A surface Hf atom (bonded to 4 O, and to 5 C of the adsorbate; 0.7 Å below the adsorbate-free surface's top heavy atom) beside intact adsorbed Ru(EtCp)2 on bare m-HfO2(001) surface (surface concentration Γ = 0.95 nm⁻²) was studied in PBEsol ΔSCF on r2SCAN+rVV10 geometries (remark: its lab check passed, but had no case like this; the surface is metastable, as it has a lower form; partly dissociated, with a bond stretched by over 18%; its calibration, in a metal, may not carry over; a bond of the surface opens; less sure for a transition metal in a compound), where its BE(Hf 4f7/2) relative to E_vac of the surface prior to adsorption (single-line experimental calibration) equals 21.55 eV. Within rev-vdW-DF2, an ordered monolayer of the amine C8H19N (R-NH2 → RNH2*, R = octyl) on clean rutile GeO2(110) (packing density 3.74 molecules/nm², 2 per supercell) (remark: this kind of calculation missed its lab check; sensitive to the slab's thickness; such changes were mostly too negative) is found to have a ΔWF upon coating (vacuum-level offset, band bending not included) of -3.23 eV.